r²SCAN predicts that HZO (space group Cmmm, #65) has a highest polar longitudinal optical phonon frequency of 742 cm⁻¹.